{"compound": "CaMnO2", "space_group": "P4/mmm, No. 123", "method": "SCAN", "remark": "not the ground state", "N(E) within ~0.2 eV of E_F [states/eV per atom]": 0.196, "mean carrier speed at the Fermi energy [10⁵ m/s]": 4.956, "spin polarization P close to the Fermi level [%]": 8.94, "largest on-site spin moment [μ_B]": 3.472}
{"compound": "manganese diboride (MnB2)", "space_group": "P6/mmm, No. 191", "system": "+2.4% axial strain along [0001] at fixed cross-section", "measured": "unstrained MnB2 (AlB2 type, P6/mmm): saturation moment per atom = 0.0833 μB (bulk magnetic measurements)", "method": "PBEsol", "net spin moment [Bohr magnetons per atom]": 0.00}
{"compound": "Pb7SnS6Se2", "space_group": "C2/m", "system": "-1% biaxial strain in the (100) plane", "method": "HSE06", "maximum first-shell bond length around selenium [Å]": 3.060, "strain perpendicular to the (100) plane [%]": 0.987}
{"compound": "EuPtAl2", "space_group": "Cmcm, No. 63", "method": "PBEsol", "density ρ [g/cm^3]": 8.322, "⟨d_NN⟩ [Å]": 2.643, "unit cell dimension a [Å]": 4.201, "b lattice parameter [Å]": 10.62, "c lattice constant [Å]": 7.174, "average of the 15 shortest interatomic distances from the Eu site [Å]": 3.339}
{"compound": "Y2Pt6Al", "space_group": "C2/m, No. 12", "method": "PET-OMat-S (machine-learned potential)", "remark": "without LO-TO splitting", "ω_max(Γ) [cm^-1]": 419}
{"compound": "Co3Ni", "space_group": "R-3m, No. 166", "method": "PBEsol", "unit cell dimension a [Å]": 2.445, "c lattice constant [Å]": 24.03, "density ρ [g/cm^3]": 9.428, "⟨d_NN⟩ [Å]": 2.441}
{"compound": "Zr4NO", "space_group": "I41md", "system": "-3% uniaxial strain along [001], other dimensions held", "method": "PBEsol", "strain energy per atom [meV per atom]": 16.42, "σ (uniaxial, tension positive) [GPa]": -11.23}
{"compound": "SrLi6Zn4", "space_group": "P-6m2, No. 187", "system": "in the unit cell of SrMg6Zn4", "method": "PBEsol", "elastic stiffness constant C33 [GPa]": 21.85, "elastic stiffness constant C44 [GPa]": 12.19, "ν_H": 0.299, "longitudinal sound velocity v_l (polycrystalline) [km/s]": 3.176, "S-wave velocity of the polycrystalline material [km/s]": 1.702, "Debye temperature from elastic constants [K]": 205.6}